First-principles data

Crystal  Symmetry  Case  Functional  Remark  Result
Sc4CoZnGa2  R-3m, rhombohedral  neutral Zn_Co, 32-atom cell  r2SCAN  -  D(E) averaged from about 0.4 eV below to about 0.4 eV above EF 0.472 states/eV per atom; spin polarization around the Fermi energy 3.82 %; cell spin magnetic moment 1.328 μ_B; largest on-site spin moment 1.669 μ_B
ordered Sc0.25In0.5Ga0.25N(010) surface  Cm, monoclinic  6.4 Å film  PBEsol  -  ionisation energy 4.45 eV
Mg3Y2Au4(10-10) surface  P-3m1, trigonal  8.2 Å film  MS0  doubtful: it includes the strain energy of another functional's geometry  surface energy σ 1.10 J m⁻²
V5Ir(100) surface  Cmmm, orthorhombic  4.3 Å film  PBEsol  -  surface energy σ 2.99 J m⁻²
KAg2PSe4(100) surface  I-42m, tetragonal  3.4 Å film  HSE06  -  electron affinity (EA) 3.03 eV
Hf2TaS4Se2  P3m1, trigonal  neutral Se_Ta, 36-atom cell, from the pure elements  PET-OMAD-S (machine-learned potential)  doubtful: it includes the strain energy of another functional's geometry  formation energy E_f 3.21 eV
CaAg2  Imma, orthorhombic  -  PBEsol  -  D(E) averaged from about 0.4 eV below to about 0.4 eV above EF 0.409 states/eV per atom
In2Ga3N5  Imm2  neutral Ga vacancy (site 2 of 2), 30-atom cell  DSH  -  cell spin magnetic moment 3 μ_B; largest on-site spin moment 0.624 μ_B
InAu2Sb(11-20) surface  P-6m2, hexagonal  6.5 Å film  MS-B86bl  doubtful  D(E) averaged from about 0.2 eV below to about 0.2 eV above EF 0.487 states/eV per atom
TaV3O10  P-4m2, tetragonal  -  r²SCAN+D3(BJ)  -  calculated maximum bandgap in the neighbourhood of the Fermi energy 1.584 eV; calculated energy separation between the highest filled and lowest empty states 1.584 eV
RuSn2  I4/mcm  W substituting for Sn, 1 in 16  optB88-vdW  -  D(E) averaged from about 0.4 eV below to about 0.4 eV above EF 0.596 states/eV per atom
Cd2Zn2S3Te  P3m1  P substituting for Te (next to 1 Cd and 3 Zn), 1 in 6  vdW-DF  doubtful  cell spin magnetic moment 0.349 μ_B; largest on-site spin moment 0.102 μ_B